crystal; system; theory; remark; log10(R_Mo(110)/R_Si3N4) for uptake at 150 °C; log10(R_Mo(110)/R_Si3N4) for uptake at 250 °C
bare Mo(110) versus amorphous Si3N4 with 4.3 NH2 and 4.3 NH per nm²; "initial uptake of Mo(CO)6 after the inhibitor HCOOH (100 Pa; a full layer wherever it stays), precursor at 10 Pa"; transition-state theory on r2SCAN+rVV10 (no better than guessing on published processes); "this method missed its lab check on sticking probabilities; first steps on ideal surfaces, not a film's selectivity; one patch of a glass that a learned potential made; the slab has a lower form; this approach missed its lab check on selectivity; uptake on Si3N4 may be too high"; -8.8; -7.9